Crystal, Symmetry, System, Theory, Remark, Result
PbTi3O7, P21/m, -, hybrid DFT (HSE06), -, enthalpy of formation -2.79 eV per atom
ZnGe7As2, I-4m2, temperature: 300, "Boltzmann equation in PET-MAD, on a structure that the potential relaxed and DFT didn't", without scattering by electrons, "average lattice thermal conductivity at 300 K from the Boltzmann transport equation with a machine-learned potential 27.03 W/(m·K); lattice contribution to the thermal conductivity at 300 K, maximum over all directions (Boltzmann transport, machine-learnt potential) 30.36 W/(m·K); lattice thermal conductivity along the least conductive direction at 300 K (BTE, machine-learned potential) 20.38 W/(m·K); lattice thermal conductivity anisotropy ratio κ_max/κ_min at 300 K (BTE, machine-learned potential) 1.49; MLIP-BTE average κ_lat at 300 K with no isotope scattering 29.01 W/(m·K); κ_L along a at 300 K (MLIP, BTE) 30.36 W/(m·K)"
Ag2Cr3Hf4Si3O24, R32, -, DFT (r2SCAN), -, G-modulus 33 GPa; elastic modulus 89 GPa
Sc2Hf4C7, I4/mmm, -, DFT (r2SCAN), -, enthalpy of formation -0.85 eV per atom